Computed values

Pt<sub>2</sub>AgGa [P4/mmm, no. 123] by LDA → ΔE<sub>f</sub> -0.40 eV/atom